Sr2Mg2SiGe (P4mm) (-0.75% uniaxial strain along [110]) was studied in DFT (r2SCAN), where its avg. transverse strain ε_T equals 0.167 %.
Within DFT-PBEsol, AlB2Ga2P5 (R3m) is found to have a softest optical mode frequency at q = 0 (negative if unstable) of 62.48 cm-1.
BrCs2F5KMo (I4mm) (biaxially strained by +3% in the (001) plane, cell otherwise fixed) was studied in DFT (r2SCAN), where its theoretical electronic band gap equals 2.7 eV.
Within MACE-MPA-0 (machine-learned potential), AgCoSe2 (I-42d) (remark: without LO-TO splitting) is found to have a highest-frequency Γ mode without LO–TO splitting of 234 cm-1.
Within DFT (r2SCAN), AgIn4LaMg (P4/mmm) is found to have a formation enthalpy of -0.3 eV atom⁻¹.
Ca2PdRhZn (Cm) was studied in hybrid DFT (HSE06), where its average DOS within approximately ±0.4 eV of the Fermi level equals 0.307 states/eV per atom.
Within hybrid DFT (HSE06), BaSrCa2Sb2O (I4mm) is found to have an average volume per atom of 29 Å³ per atom.
SrAu2Sn2 (I4/mmm) was studied in DFT (r2SCAN), where its phonon-limited in-plane resistivity ρ_ab at 300 K equals 16.32 micro-ohm cm, its ρ_ph(300 K) along c equals 33.47 micro-ohm cm, its electron-phonon coupling strength λ equals 0.656 and its conduction-electron mean free path at 300 K equals 6.816 nm.
AsMnRu2 (Fm-3m) was studied in OFR2, where its average volume per atom equals 13 Å³ per atom.
Within DFT-PBEsol, SnPbS4 (P21/c) is found to have a G_VRH of 6.65 GPa, a VRH Young's modulus of 18.92 GPa, a maximum phonon frequency at Γ (simulation cell) of 469.1 cm-1, a VRH Poisson's ratio of 0.422, a polycrystalline longitudinal sound velocity of 3.186 km s⁻¹ and a shear sound speed (polycrystalline) of 1.170 km s⁻¹.
Within DD-RSH-CAM, Br2ClRb3 (Immm) is found to have a theoretical electronic band gap of 7.9 eV.
Within DFT-PBEsol, C4CsKNa2 (Pmm2) is found to have a shear sound speed (polycrystalline) of 1.677 km s⁻¹ and a θ_D from elastic constants of 202.5 K.